{"formula": "Ni3Zn2Ge", "sg": "Cmmm", "xc": "r²SCAN", "DOS at the Fermi level [per eV per atom]": 0.49}
{"formula": "CrMo2Te6", "sg": "C2/m", "xc": "r2SCAN+rVV10", "average QTAIM atomic volume of Cr [Å³]": 12.0, "average QTAIM atomic volume of Mo [Å³]": 15.6, "average QTAIM atomic volume of Te [Å³]": 31.2}